First-principles data

wurtzite AlN with Zn on 18.8% of the cation sites and compensating vacancies on 6.25% of the N sites, stress-free, one quasi-random Al39Zn9N45 cell, single domain; DFT-r2SCAN (remark: not checked against measurements); stiffness matrix element C11 320 GPa; stiffness matrix element C12 120 GPa; stiffness matrix element C13 98 GPa; stiffness matrix element C33 305 GPa; stiffness matrix element C44 94 GPa
wz-AlN with a cation-site Sc concentration of 33.3%, (0001) film, 0% epitaxial strain, one Al32Sc16N48 SQS supercell, single-domain state; DFT (LDA) (remark: not checked against measurements); stiffness matrix element C11 311 GPa; stiffness matrix element C12 160 GPa; stiffness matrix element C13 142 GPa; stiffness matrix element C33 187 GPa; stiffness matrix element C44 103 GPa
Zn-Zr co-doped wurtzite AlN with 16.7% Zn and 16.7% Zr on the cation sites, fully relaxed, single Al32Zn8Zr8N48 SQS, single domain; r²SCAN+rVV10 (remark: not checked against measurements); stiffness matrix element C11 314 GPa; stiffness matrix element C12 144 GPa; stiffness matrix element C13 124 GPa; stiffness matrix element C33 266 GPa; stiffness matrix element C44 93 GPa
polar orthorhombic (Pca21) Hf0.5Zr0.5O2 with Fe on 6.25% of the cation sites and compensating vacancies on 1.56% of the O sites, stress-free, one quasi-random Hf15Zr15Fe2O63 cell, single domain, axis 1 the long one and 3 along the polarization as counted from fluorite; DFT-HSE06 (remark: not checked against measurements); stiffness matrix element C11 307 GPa; stiffness matrix element C22 386 GPa; stiffness matrix element C33 390 GPa; stiffness matrix element C23 122 GPa; stiffness matrix element C13 82 GPa; stiffness matrix element C12 113 GPa
wurtzite ZnO with Mg on 66.7% of the cation sites, (0001) film at +1% biaxial strain, one quasi-random Mg32Zn16O48 cell, single domain; DFT (LDA) (remark: not checked against measurements); stiffness matrix element C11 205 GPa; stiffness matrix element C12 116 GPa; stiffness matrix element C13 109 GPa; stiffness matrix element C33 135 GPa; stiffness matrix element C44 54 GPa
wz-ZnO with a cation-site Be concentration of 25%, (0001) film, +3% epitaxial strain, one Zn36Be12O48 SQS supercell, single-domain state; r²SCAN+rVV10 (remark: not checked against measurements); stiffness matrix element C11 221 GPa; stiffness matrix element C12 110 GPa; stiffness matrix element C13 108 GPa; stiffness matrix element C33 199 GPa; stiffness matrix element C44 57 GPa
polar Pca2₁ phase of Hf0.5Zr0.5O2 with 12.5 cat.% Sc and compensating vacancies on 3.12% of O sites, (001) thin film under -2% epitaxial strain, equal biaxial, one Hf14Zr14Sc4O62 SQS supercell, single-domain, Cartesian 1 along the longest lattice vector of the polar cell, 3 along +P with fluorite as the zero of polarization; DFT (LDA) (remark: not checked against measurements; the polar phase is strongly distorted); stiffness matrix element C11 395 GPa; stiffness matrix element C22 457 GPa; stiffness matrix element C33 469 GPa; stiffness matrix element C23 169 GPa; stiffness matrix element C13 134 GPa; stiffness matrix element C12 196 GPa
wz-GaN with a cation-site La concentration of 33.3%, (0001) film, 0% epitaxial strain, one Ga32La16N48 SQS supercell, single-domain state; DFT (LDA) (remark: not checked against measurements); stiffness matrix element C11 165 GPa; stiffness matrix element C12 95 GPa; stiffness matrix element C13 105 GPa; stiffness matrix element C33 215 GPa; stiffness matrix element C44 33 GPa